Calculated properties

* the reaction HCO* → CO* + H* on Mo(321): optB88-vdW//rev-vdW-DF2 (remark: the same calculation in rev-vdW-DF2 missed its lab check) barrier height from the adsorbed reactant to the transition state 0.64 eV
* reaction RuCp(CO)* → Ru(Cp)* + CO* on Ru(10-11): optB88-vdW//rev-vdW-DF2 (remark: the same calculation in rev-vdW-DF2 missed its lab check) barrier height from the adsorbed reactant to the transition state 0.35 eV
* ligand detachment step Al(N(CH3)3)(a) → Al(a) + N(CH3)3(a) on the W(110) slab: r²SCAN+rVV10//rev-vdW-DF2 (remark: the same calculation in rev-vdW-DF2 missed its lab check; the barrier may be too low, as DFT didn't follow the whole path) barrier height from the adsorbed reactant to the transition state 1.18 eV
* dissociation of adsorbed CH3CCH to adsorbed CH3CC and H on Sc/Si-terminated ScSi(010) (unit cell with c < a < b): optB88-vdW//rev-vdW-DF2 (remark: the same calculation in rev-vdW-DF2 missed its lab check) barrier height from the adsorbed reactant to the transition state 0.76 eV, transition-state energy referenced to the vapor-phase reactant -1.03 eV
* AlH(CH3)Br* dissociation to AlHBr* + CH3* on Al3Ta(110)-Al: RPBE//rev-vdW-DF2 (remark: the top lies below the separated reactants or products) barrier height from the adsorbed reactant to the transition state 0.54 eV, transition-state energy referenced to the vapor-phase reactant -0.82 eV
* elementary step CH3C(CH3)NH* + * → CH3C(CH3)N* + H* on TaSi2(10-12) with Si termination: r²SCAN+rVV10//rev-vdW-DF2 (remark: the same calculation in rev-vdW-DF2 missed its lab check; the surface itself rearranges) barrier height from the adsorbed reactant to the transition state 1.02 eV, transition-state energy referenced to the vapor-phase reactant -0.86 eV
* dissociation step *CH3N(CH2)CH2CHN(CH2)CH3 → *CH3NCH2CHN(CH2)CH3 + *CH2 on the (100) facet of CoSi terminated by both Co and Si: rev-vdW-DF2 (remark: this method missed its lab check) barrier height from the adsorbed reactant to the transition state 1.12 eV
* dissociation step *Al(CH3)F → *AlF + *CH3 on the (110) facet of CoAl terminated by both Al and Co: rev-vdW-DF2 (remark: this method missed its lab check) barrier height from the adsorbed reactant to the transition state 0.25 eV
* CHNH2(ads) → CNH2(ads) + H(ads) on Si-terminated RhSi(011) (MnP type, axes b < a < c): RPBE//rev-vdW-DF2 barrier height from the adsorbed reactant to the transition state 1.55 eV
* elementary step CH3CH(O)CH2NCH2* → CH3CH(O)CH2NCH* + H* on the Ni-terminated (100) surface of δ-Ni2Si (axes b < a < c): optB88-vdW//rev-vdW-DF2 (remark: the same calculation in rev-vdW-DF2 missed its lab check) barrier height from the adsorbed reactant to the transition state 0.57 eV
* IrF6* → IrF5* + F* on Ir(211): r²SCAN+rVV10//rev-vdW-DF2 (remark: the same calculation in rev-vdW-DF2 missed its lab check; the top lies below the separated reactants or products) barrier height from the adsorbed reactant to the transition state -0.03 eV, transition-state energy referenced to the vapor-phase reactant -3.50 eV
* reaction Mo(CH3NCH2)(N(CH3)2)3* → Mo(N(CH3)2)3* + CH3NCH2* on Si-terminated tetragonal MoSi2(112): optB88-vdW//rev-vdW-DF2 (remark: the same calculation in rev-vdW-DF2 missed its lab check; the saddle has no imaginary mode on a rigid slab; the surface itself rearranges) barrier height from the adsorbed reactant to the transition state 0.62 eV
* CH3NCH2O* → CH3NCH2* + O* on Cu(111): RPBE//rev-vdW-DF2 barrier height from the adsorbed reactant to the transition state 0.61 eV
* CF3C(O)2CC(CF3)O* → CF3C(O)CC(CF3)O* + O* on Rh(211): RPBE//rev-vdW-DF2 barrier height from the adsorbed reactant to the transition state 0.29 eV
* reaction Ta((CH3)3CN)(N(CH3)2)2(NH)* → Ta((CH3)3CN)(N(CH3)2)2* + NH* on N-terminated ε-TaN(10-11): r²SCAN+rVV10//rev-vdW-DF2 (remark: the same calculation in rev-vdW-DF2 missed its lab check) barrier height from the adsorbed reactant to the transition state 0.72 eV
* reaction AlH2(Cp)* → AlH2* + (Cp)* on Al-terminated Al3Ti(110): r²SCAN+rVV10//rev-vdW-DF2 (remark: the same calculation in rev-vdW-DF2 missed its lab check; the saddle is mainly another motion than the bond's breaking) barrier height from the adsorbed reactant to the transition state 0.87 eV, transition-state energy referenced to the vapor-phase reactant -1.58 eV
* dissociation of adsorbed CH3CC to adsorbed CH3C and C on the Ru/Si termination of CsCl-type RuSi(110): rev-vdW-DF2 (remark: this method missed its lab check; a much lower path may exist) barrier height from the adsorbed reactant to the transition state 1.56 eV
* CHCHCHCHC* → CHCCHCHC* + H* on Ni(111): rev-vdW-DF2 (remark: this method missed its lab check) barrier height from the adsorbed reactant to the transition state 0.75 eV
* H loss from adsorbed NHNH to give NHN* and H* on β-Mo2N(001) with Mo/N termination: rev-vdW-DF2 (remark: this method missed its lab check) barrier height from the adsorbed reactant to the transition state 1.09 eV, transition-state energy referenced to the vapor-phase reactant -2.53 eV
* the reaction Ti(CH3C(CH2)CH3)F3* → TiF3* + CH3C(CH2)CH3* on Al-terminated γ-TiAl(110): optB88-vdW//rev-vdW-DF2 (remark: the same calculation in rev-vdW-DF2 missed its lab check) barrier height from the adsorbed reactant to the transition state 0.81 eV
* reaction Al(N(CH3)2)2(Me-amd)* → Al(N(CH3)2)(Me-amd)* + N(CH3)2* on Al-terminated RuAl(100), Me-amd: N,N'-dimethylacetamidinate: r²SCAN+rVV10//rev-vdW-DF2 (remark: the same calculation in rev-vdW-DF2 missed its lab check) barrier height from the adsorbed reactant to the transition state 1.12 eV, transition-state energy referenced to the vapor-phase reactant -1.89 eV
* dissociation of adsorbed PH3 into adsorbed PH2 and H on Ni/Si-terminated NiSi(010) (b < a < c setting): r²SCAN+rVV10//rev-vdW-DF2 (remark: the same calculation in rev-vdW-DF2 missed its lab check) barrier height from the adsorbed reactant to the transition state 0.41 eV, transition-state energy referenced to the vapor-phase reactant -0.75 eV
* the reaction CH4* → CH3* + H* on Si-terminated PtSi(011) (axes b < a < c): optB88-vdW//rev-vdW-DF2 (remark: the same calculation in rev-vdW-DF2 missed its lab check) barrier height from the adsorbed reactant to the transition state 1.36 eV, transition-state energy referenced to the vapor-phase reactant 1.18 eV
* elementary step SiHI3* + * → SiI3* + H* on Mo3Si(110) with Si termination: optB88-vdW//rev-vdW-DF2 (remark: the same calculation in rev-vdW-DF2 missed its lab check; it probably has a faster way to split; only an estimate, as no saddle converged) barrier height from the adsorbed reactant to the transition state 0.88 eV, transition-state energy referenced to the vapor-phase reactant -1.43 eV
* reaction W((CH3)3CN)2(N(CH3)2)2* → W(CH3C(CH2)(CH3)N)((CH3)3CN)(N(CH3)2)2* + H* on Si-terminated tetragonal WSi2(112): rev-vdW-DF2 (remark: this method missed its lab check) barrier height from the adsorbed reactant to the transition state 1.65 eV, transition-state energy referenced to the vapor-phase reactant -1.13 eV
* reaction Zr(N(CH3)2)4* → Zr(N(CH3)2)3* + N(CH3)2* on Si-terminated ZrSi2(021) (axes c < a < b): rev-vdW-DF2 (remark: this method missed its lab check) barrier height from the adsorbed reactant to the transition state 0.34 eV, transition-state energy referenced to the vapor-phase reactant -1.95 eV